Simulation summary

When Al2AuNi3Hf2 (P3m1, No. 156) is calculated with r2SCAN, the electronic density of states N(E_F) with SO coupling is 0.23 per eV per atom. When Ga2WHf2 (P4/mbm, No. 127) is calculated with r2SCAN, the electronic density of states N(E_F) with SO coupling is 0.49 per eV per atom. We ran r2SCAN on Sn3AgPd4Sr2 (P-4m2, No. 115) and found that its electronic density of states N(E_F) with SO coupling is 0.46 per eV per atom. We ran r2SCAN+rVV10 on PtAg2TlCl8 (P-1, No. 2) and found that its electronic density of states N(E_F) with SO coupling is 0.26 per eV per atom.